Simulation summary

elemental silicon-I, Hᵢ defect, charge 0, spin 1/2, about D3d symmetry, nucleus: Si with 4 Si at 2.36 Å, 6.64 Å from the atom with the most spin, mean of 2 alike by DD-PBE0 on HSE06 geometries (remark: this charge is never the stable one; probably depends on the cell's size) => Voronoi spin population of the atom 0.001 electrons
3C-SiC (F-43m), O on C's site next to a vacancy of Si, 3C polytype, charge -1, spin 1/2, about Cs symmetry, nucleus: Si with 4 C at 1.83 to 1.91 Å, 1.83 Å from the atom with the most spin by hybrid DFT (HSE06) => Voronoi spin population of the atom 0.006 electrons, s-projected spin magnetization within the atom's PAW sphere -0.003 electrons, atomic p spin population ρp (PAW sphere) -0.008 electrons, d contribution to the site's PAW-sphere spin magnetisation 0.010 electrons
monoclinic hafnium dioxide, As_O defect, charge 0, spin 1/2, on the O site with 3 Hf at a mean 2.08 Å, about C1 symmetry, nucleus: Hf with 6 O at 2.02 to 2.24 Å and 1 As at 2.79 Å, 2.79 Å from the atom with the most spin by PBEsol on HSE06 geometries (remark: this charge is never the stable one) => Voronoi spin population of the atom 0.040 electrons